At the PET-OMat-S (machine-learned potential) level, Pt substituting for Ni in Sc3NiZn2 (space group C2/m) (1 in 4) shows an energy of substitution of -1.7 eV.

At the DFT-r2SCAN level, a Pb atom occupying a Pd lattice site (site 1 of 2) in D022 VPd₃ (space group I4/mmm) (substitution level 1/24) shows an energy of substitution of 0.2 eV.

At the optB88-vdW level, a Bi atom occupying a Ge lattice site in tetragonal SrCuPtGe₂ (space group I4̄m2) (substitution level 1/10) (remark: doubtful: it includes the strain energy of another functional's geometry) shows an energy of substitution of 0.2 eV.

According to PET-MAD-S 1.6 (machine-learned potential), an In atom occupying a Mo lattice site in orthorhombic molybdenum diphosphide (space group Cmc2₁) (substitution level 1/12) has an energy of substitution of 3.6 eV.

At the vdW-DF2 level, Hg substituting for Ga in TaPd9Ga2 (space group P4/mmm) (1 in 8) (remark: doubtful: it includes the strain energy of another functional's geometry) shows an energy of substitution of 1.4 eV.

At the DFT-r2SCAN level, W substituting for Sc (next to 3 C) in Sc3GaCN (space group P-3m1) (1 in 18) shows an energy of substitution of -1.8 eV.

According to SevenNet-l3i5 (machine-learned potential), Si substituting for B in InAl2BP4 (space group C2) (1 in 6) has an energy of substitution of -1.4 eV.

At the PET-OMAD-S (machine-learned potential) level, a Pb atom occupying an In lattice site (site 2 of 2) in monoclinic In₃Ga₂AlAs₆ (space group P2) (substitution level 1/6) shows an energy of substitution of 1.1 eV.

At the r2SCAN+SOC level, a Rh atom occupying a Nb lattice site in AlB2-type niobium diboride (substitution level 1/8) (remark: doubtful) shows an energy of substitution of 2.7 eV.

According to DFT-HSE06, a Sc atom occupying an Y lattice site in rhombohedral La₅Y₃Sb₈ (space group R3̄m) (substitution level 1/6) (remark: doubtful: it includes the strain energy of another functional's geometry) has an energy of substitution of 0.8 eV.

According to PET-OMAD-S (machine-learned potential), a Bi atom occupying a Sb lattice site in indium antimonide (substitution level 1/16) has an energy of substitution of 0.3 eV.

At the DFT-HSE06 level, a S atom occupying an O lattice site (site 7 of 9) in triclinic La₂W₂O₉ (substitution level 1/18) shows an energy of substitution of 3.7 eV.